Within transition-state theory on r2SCAN+rVV10 (no better than guessing on published processes), the initial uptake of tricarbonyl(trimethylenemethane)ruthenium after the inhibitor bis(dimethylamino)dimethylsilane (100 Pa; a layer with a one-molecule gap in each cell wherever it stays, which leaves SiOCH with none) on clean Ru(0001) vs. SiOCH modelled as methylated a-SiO2 with 2.8 Si-CH3/nm² and 1.4 OH/nm² (precursor at 10 Pa) (remark: this method missed its lab check on sticking probabilities; first steps on ideal surfaces, not a film's selectivity; one patch of a glass that a learned potential made; the limits are for a further step that takes 1 s or no time; the slab may have a lower form; this approach missed its lab check on selectivity; uptake on Ru(0001) may be too high; uptake on SiOCH may be too low) is found to have a lower limit of log_10[R_uptake(Ru(0001))/R_uptake(SiOCH)] at 250 °C of 9.7, a lower limit of log_10[R_uptake(Ru(0001))/R_uptake(SiOCH)] at 350 °C of 8.9, a maximum log10 ratio of uptake rates, Ru(0001) over SiOCH, at 250 °C (upper bound) of 11.1 and a maximum log10 ratio of uptake rates, Ru(0001) over SiOCH, at 350 °C (upper bound) of 12.2.